Relaxed structures from a DFT study of the ligand transfer F* + SOCl2 → Cl* + SOFCl, which hands Cl to a top Si atom (originally bonded to 3 O and 1 F) on amorphous SiO2 with 4.1 F per nm²

They can include metastable forms and reference structures, such as a clean host or a free molecule. Learned potentials proposed many of the starting structures, and made any amorphous part.

A slab (Cl2F6H6O55SSi29), relaxed in r2SCAN+rVV10 with the first 43 atoms held:
99
Lattice="12.0481 0 0 -0.1842 12.0409 0 0 0 27.5" pbc="T T F"
H 6.495 8.504 6
H 1.397 2.37 6.221
H 5.891 4.253 6.189
H 11.44 11.547 6.235
O 0.269 11.591 6.618
O 0.771 2.226 6.933
O 8.161 3.645 7.092
H 10.633 4.226 7.212
Si 6.606 3.958 7.436
Si 6.571 8.685 7.449
Si 0.771 0.764 7.654
O 7.192 10.182 7.743
H 2.94 4.14 7.884
Si 9.444 3.98 8.027
O 5.941 2.668 8.148
O 7.549 7.546 8.092
O 5.076 8.57 8.086
O 2.237 0.405 8.21
O 6.488 5.182 8.481
O 9.145 0.083 8.704
O 11.695 0.874 8.784
O 9.067 5.368 8.81
O 3.884 10.753 8.875
O 9.703 2.679 8.951
Si 7.654 6.183 8.968
Si 7.948 10.878 9
Si 3.326 0.06 9.347
Si 10.2 1.178 9.301
Si 2.994 4.342 9.335
Si 4.285 9.267 9.312
Si 5.335 2.545 9.649
O 8.806 9.659 9.647
O 4.435 1.199 9.654
O 2.707 5.875 9.705
O 2.968 8.441 9.835
O 4.384 3.811 9.963
O 1.833 3.47 10.075
O 6.863 11.426 10.101
O 7.36 6.45 10.524
O 5.329 9.28 10.562
Si 2.962 7.071 10.73
O 2.308 11.819 10.685
O 6.532 2.605 10.753
O 10.298 1.103 10.918
Si 9.24 9.625 11.226
O 11.58 3.343 11.362
O 4.44 6.918 11.376
Si 1.144 3.298 11.516
O 8.93 3.234 11.638
O 9.223 8.067 11.609
O 10.679 10.268 11.583
Si 7.015 11.506 11.712
Si 10.336 2.449 11.842
O 1.749 7.088 11.801
Si 7.986 7.06 11.886
Si 5.259 8.245 11.855
Si 7.543 2.474 11.975
O 7.838 0.886 12.125
O 1.626 1.893 12.142
O 8.092 10.37 12.109
Si 2.117 0.347 12.161
O 1.53 4.542 12.479
O 6.696 7.848 12.484
O 5.61 11.339 12.481
O 11.457 6.15 12.723
O 0.697 11.509 12.734
Si 1.031 6.048 12.822
O 8.701 5.997 12.874
O 4.333 8.854 13.021
Si 11.349 10.74 12.996
O 3.443 0.307 13.092
O 10.477 2.086 13.403
O 7.007 2.941 13.425
Si 10.125 6.101 13.659
Si 4.673 11.865 13.713
O 10.261 11.597 13.841
O 11.645 9.415 13.876
O 1.52 6.383 14.318
O 5.697 0.952 14.499
Si 9.973 0.969 14.458
F 10.214 4.788 14.523
O 10.125 7.385 14.634
Si 4.162 9.117 14.599
Si 6.989 1.9 14.682
O 8.392 1.079 14.789
O 4.37 10.699 14.792
Cl 3.529 3.588 15.046
O 2.713 8.635 15.091
Si 11.081 8.583 15.141
S 1.548 2.953 15.365
F 5.261 8.334 15.403
Si 1.732 7.43 15.526
F 10.751 1.223 15.798
F 6.803 2.727 15.995
O 0.301 8.026 15.964
Cl 2.003 1.044 16.121
F 10.23 9.502 16.081
O 1.002 3.743 16.433
F 2.361 6.67 16.738

A slab (Cl2F6H6O55SSi29), relaxed in r2SCAN+rVV10 with the first 43 atoms held:
99
Lattice="12.0481 0 0 -0.1842 12.0409 0 0 0 27.5" pbc="T T F"
H 6.495 8.504 6
H 1.397 2.37 6.221
H 5.891 4.253 6.189
H 11.44 11.547 6.235
O 0.269 11.591 6.618
O 0.771 2.226 6.933
O 8.161 3.645 7.092
H 10.633 4.226 7.212
Si 6.606 3.958 7.436
Si 6.571 8.685 7.449
Si 0.771 0.764 7.654
O 7.192 10.182 7.743
H 2.94 4.14 7.884
Si 9.444 3.98 8.027
O 5.941 2.668 8.148
O 7.549 7.546 8.092
O 5.076 8.57 8.086
O 2.237 0.405 8.21
O 6.488 5.182 8.481
O 9.145 0.083 8.704
O 11.695 0.874 8.784
O 9.067 5.368 8.81
O 3.884 10.753 8.875
O 9.703 2.679 8.951
Si 7.654 6.183 8.968
Si 7.948 10.878 9
Si 3.326 0.06 9.347
Si 10.2 1.178 9.301
Si 2.994 4.342 9.335
Si 4.285 9.267 9.312
Si 5.335 2.545 9.649
O 8.806 9.659 9.647
O 4.435 1.199 9.654
O 2.707 5.875 9.705
O 2.968 8.441 9.835
O 4.384 3.811 9.963
O 1.833 3.47 10.075
O 6.863 11.426 10.101
O 7.36 6.45 10.524
O 5.329 9.28 10.562
Si 2.962 7.071 10.73
O 2.308 11.819 10.685
O 6.532 2.605 10.753
O 10.301 1.102 10.918
Si 9.238 9.623 11.225
O 11.586 3.341 11.374
O 4.439 6.919 11.38
Si 1.151 3.305 11.523
O 8.937 3.235 11.623
O 9.222 8.066 11.61
O 10.678 10.267 11.574
Si 7.017 11.507 11.71
Si 10.34 2.447 11.844
O 1.746 7.098 11.796
Si 7.986 7.059 11.887
Si 5.259 8.245 11.855
Si 7.554 2.475 11.966
O 7.84 0.886 12.124
O 1.636 1.896 12.135
O 8.091 10.369 12.109
Si 2.111 0.352 12.16
O 1.541 4.559 12.464
O 6.696 7.847 12.485
O 5.609 11.344 12.475
O 11.449 6.141 12.702
O 0.689 11.515 12.731
Si 1.025 6.054 12.813
O 8.699 5.998 12.878
O 4.338 8.857 13.024
Si 11.344 10.74 12.988
O 3.428 0.297 13.11
O 10.455 2.082 13.407
O 7.038 2.944 13.423
Si 10.13 6.096 13.652
Si 4.671 11.862 13.705
O 10.249 11.59 13.83
O 11.644 9.416 13.867
O 1.486 6.42 14.309
O 5.676 0.976 14.48
Si 9.965 0.958 14.458
Cl 4.223 4.442 14.507
F 10.214 4.784 14.519
O 10.145 7.376 14.634
Si 4.18 9.116 14.605
Si 6.99 1.898 14.669
O 8.38 1.064 14.796
O 4.389 10.701 14.796
O 2.737 8.634 15.112
Si 11.084 8.589 15.136
F 5.29 8.34 15.4
Si 1.727 7.445 15.524
Cl 1.544 3.061 15.57
F 10.736 1.191 15.804
F 6.776 2.713 15.991
O 0.307 8.063 15.975
S 3.577 3.193 16.088
F 10.214 9.506 16.063
F 2.333 6.65 16.728
O 3.673 3.938 17.308

A slab (Cl2F6H6O55SSi29), relaxed in r2SCAN+rVV10 with the first 43 atoms held:
99
Lattice="12.0481 0 0 -0.1842 12.0409 0 0 0 27.5" pbc="T T F"
H 6.495 8.504 6
H 1.397 2.37 6.221
H 5.891 4.253 6.189
H 11.44 11.547 6.235
O 0.269 11.591 6.618
O 0.771 2.226 6.933
O 8.161 3.645 7.092
H 10.633 4.226 7.212
Si 6.606 3.958 7.436
Si 6.571 8.685 7.449
Si 0.771 0.764 7.654
O 7.192 10.182 7.743
H 2.94 4.14 7.884
Si 9.444 3.98 8.027
O 5.941 2.668 8.148
O 7.549 7.546 8.092
O 5.076 8.57 8.086
O 2.237 0.405 8.21
O 6.488 5.182 8.481
O 9.145 0.083 8.704
O 11.695 0.874 8.784
O 9.067 5.368 8.81
O 3.884 10.753 8.875
O 9.703 2.679 8.951
Si 7.654 6.183 8.968
Si 7.948 10.878 9
Si 3.326 0.06 9.347
Si 10.2 1.178 9.301
Si 2.994 4.342 9.335
Si 4.285 9.267 9.312
Si 5.335 2.545 9.649
O 8.806 9.659 9.647
O 4.435 1.199 9.654
O 2.707 5.875 9.705
O 2.968 8.441 9.835
O 4.384 3.811 9.963
O 1.833 3.47 10.075
O 6.863 11.426 10.101
O 7.36 6.45 10.524
O 5.329 9.28 10.562
Si 2.962 7.071 10.73
O 2.308 11.819 10.685
O 6.532 2.605 10.753
O 10.305 1.106 10.918
Si 9.24 9.622 11.223
O 11.588 3.345 11.381
O 4.441 6.92 11.378
Si 1.154 3.3 11.525
O 8.937 3.237 11.631
O 9.226 8.066 11.609
O 10.682 10.264 11.569
Si 7.022 11.51 11.711
Si 10.341 2.449 11.848
O 1.754 7.085 11.808
Si 7.989 7.059 11.885
Si 5.263 8.245 11.854
Si 7.551 2.477 11.969
O 7.85 0.89 12.116
O 1.634 1.891 12.139
O 8.096 10.371 12.108
Si 2.116 0.347 12.161
O 1.554 4.543 12.484
O 6.7 7.847 12.484
O 5.621 11.351 12.486
O 11.464 6.136 12.727
O 0.694 11.507 12.728
Si 1.04 6.041 12.83
O 8.705 5.993 12.868
O 4.346 8.863 13.019
Si 11.347 10.739 12.981
O 3.443 0.293 13.091
O 10.459 2.079 13.41
O 7.018 2.944 13.42
Si 10.128 6.09 13.655
Si 4.677 11.87 13.713
O 10.251 11.586 13.826
O 11.642 9.416 13.867
O 1.515 6.393 14.329
O 5.672 0.984 14.494
Si 9.955 0.952 14.451
F 10.203 4.784 14.528
O 10.128 7.378 14.628
Si 4.16 9.127 14.596
Si 6.984 1.906 14.678
O 8.372 1.059 14.78
O 4.397 10.703 14.797
O 2.693 8.664 15.05
Si 11.073 8.585 15.128
F 5.229 8.321 15.417
Si 1.728 7.462 15.517
F 10.713 1.162 15.81
Cl 1.977 0.865 16.015
F 6.812 2.732 15.992
O 0.294 8.051 15.965
F 10.214 9.505 16.064
F 2.368 6.722 16.737
S 0.677 11.551 17.184
Cl 2.29 10.443 17.942
O 0.287 0.237 18.278
